DFT results

Within r2SCAN, orthorhombic molybdenum borocarbide (Mo₂BC) (space group No. 63) is found to have an energy of formation of -0.28 eV per atom.
Zr4PtCu (space group I422) was studied in PBEsol, where its energy of formation equals -0.47 eV per atom.
Within r2SCAN, triclinic Sc₅Te₂ (space group No. 2) (non-spin-polarized) is found to have an energy of formation of -0.68 eV per atom.
tetragonal In₇Pd₂Ca (space group No. 139) was studied in r2SCAN, where its energy of formation equals -0.47 eV per atom.
orthorhombic Co₂Sm₃Ge₇ (space group No. 65) was studied in r2SCAN, where its energy of formation equals -0.60 eV per atom.
Within r²SCAN+U, triclinic NiLiTe₂O₈ (space group No. 2) is found to have an energy of formation of -1.26 eV per atom.
rock-salt titanium nitride (non-spin-polarized) was studied in r2SCAN, where its energy of formation equals -1.94 eV per atom. When TiN (Fm-3m) is measured, the formation enthalpy is -334 kJ/mol.
Within r²SCAN+rVV10, monoclinic lead arsenite (PbAs₂O₄) (space group No. 14) is found to have an energy of formation of -1.37 eV per atom.
Within vdW-DF-cx, rhombohedral arsenic telluride is found to have an energy of formation of -0.01 eV per atom. Experiment gives As2Te3 (C2/m) a formation enthalpy of -9 kcal/mol, or -0.0781 eV/atom (298 K).
SmMnO3 (space group Pnma) was studied in r2SCAN, where its energy of formation equals -3.00 eV per atom.
Within r²SCAN+rVV10, tetragonal VTi₄SiSb₂ (space group No. 140) is found to have an energy of formation of -0.68 eV per atom.
orthorhombic RhTmSb (space group No. 62) was studied in r2SCAN, where its energy of formation equals -1.10 eV per atom.